With r²SCAN+rVV10//rev-vdW-DF2, we obtain for HCOOH adsorbed on Mo(321) precovered with 2.4 (Cp) per nm² (1.67 nm² cell) (remark: the same calculation in rev-vdW-DF2 missed its lab check on clean surfaces; the layer has a lower arrangement that the search missed; the clean surface's cell may differ in width) a ΔΔE_ads vs. clean surface (positive = weaker binding) of 0.10 eV.
With optB88-vdW//rev-vdW-DF2, we obtain for Ru(acac)2(CO)2 adsorbed on Ru(0001) precovered with 5.7 NH per nm² (1.59 nm² cell, acac: acetylacetonate) (remark: the same calculation in rev-vdW-DF2 missed its lab check on clean surfaces) a ΔΔE_ads vs. clean surface (positive = weaker binding) of 0.46 eV.
Calculations on NH<sub>3</sub> on Rh(211) in the presence of preadsorbed acac (1.7 ligands/nm²) (1.78 nm² cell, acac: acetylacetonate) with rev-vdW-DF2 (remark: this method missed its lab check on clean surfaces; the clean surface's cell may differ in width) yield a ΔΔE_ads vs. clean surface (positive = weaker binding) of -0.16 eV.